First-principles data

At the DFT-r2SCAN level, Zr4TiAl3 (Fmmm) (remark: doubtful: the cell and its end members may not have kept one structure) shows an energy of mixing from Ti5Al3 and Zr5Al3 in the Fmmm structure of -36.73 meV/atom.